According to DFT (r2SCAN), tungsten aluminum boride MAB phase (r²SCAN geometry, c < a < b setting) has a (ρ₀λ)_a, constant mean free path of 14.1 ×10⁻¹⁶ Ω m², a ρ₀λ product along b (constant mean free path approximation) of 53.1 ×10⁻¹⁶ Ω m², a c-axis ρ₀λ figure of merit in the constant-mean-free-path approximation of 24.2 ×10⁻¹⁶ Ω m² and a constant-mean-free-path ρλ (harmonic mean over the three principal axes) of 22.9 ×10⁻¹⁶ Ω m².